CoPd3Zn4 in I4/mmm by r2SCAN => bulk modulus K 152 GPa
spinel CdCr2Se4 in Fd-3m by r2SCAN+rVV10 => highest magnetic moment on any atom 2.94 μB, saturation magnetization 0.45 T, lowest energy among non-FM spin configurations, referenced to FM 17 meV per magnetic atom; vs observed: saturation magnetisation = 0.45 T (extrapolated to 0 K)
AlSbO3S in R-3 by r2SCAN+rVV10 => V/N 18 A^3/atom
PdInF5 in C2221 by r2SCAN => highest magnetic moment on any atom 1.39 μB, saturation magnetization 0.00 T
ilmenite NaSbO$_{3}$ in R$\bar{3}$, no. 148 by AFQMC on cohesion (with the RPA's size correction) => AFQMC cohesive energy 4.19 eV/atom, fraction of the cohesive energy due to electron correlation 49 %
HfNi$_{3}$ in Pm$\bar{3}$m, no. 221 by r2SCAN => net magnetization 0.0 μB/atom
Mn$_{4}$IrGa in Amm2, no. 38 by r2SCAN => shear modulus G 59 GPa, Young's modulus 151 GPa
face-centered cubic Mg by r2SCAN => crystal density 1.78 g/cm^3, cohesion energy 1.69 eV/atom, total DOS at the Fermi energy 0.431 per eV per atom; vs observed: Mg (P63/mmc): cohesive energy = 36 kcal/mol (298 K); Mg (hcp, P63/mmc): density = 1.738 g/cm³ (293 K)
ZrAu$_{2}$AsP in P3m1, no. 156 by r2SCAN+rVV10 => crystal density 10.29 g/cm^3, decomposition energy (negative if stable) 250 meV per atom, cohesion energy 4.43 eV/atom, total DOS at the Fermi energy 0.08 per eV per atom
ordered K$_{0.75}$Na$_{0.25}$AgNO$_{3}$F in Pm, no. 6, (011) surface by r2SCAN => γ$_{surf}$ 0.3 J/m^2
Cr$_{25}$Ge$_{3}$ in P$\bar{4}$m2, no. 115 by r2SCAN => shear modulus G 108 GPa, Young's modulus 214 GPa
FeTe$_{2}$ in C2/m, no. 12 by r2SCAN => crystal density 6.74 g/cm^3, cohesion energy 3.09 eV/atom, total DOS at the Fermi energy 0.658 per eV per atom; vs observed: FeTe2 (Pnnm): cohesive energy = 3.02 eV per atom (atomization enthalpy at 298 K, from formation enthalpy); FeTe2 (frohbergite, Pnnm): density = 8.094 g/cm³ (X-ray)
Sc$_{3}$Ge$_{2}$ in P6$_{3}$mc, no. 186 by r2SCAN => net magnetization 0.0 μB/atom
CuFeO$_{3}$ in R$\bar{3}$, no. 148 by r2SCAN+U => net magnetization 0.6 μB/atom
Y$_{2}$Ti$_{3}$B$_{2}$ in P2$_{1}$/c, no. 14 by r2SCAN => net magnetization 0.1 μB/atom
SrCe$_{5}$Ni$_{3}$ in P4/mmm, no. 123 by r2SCAN => V/N 25 A^3/atom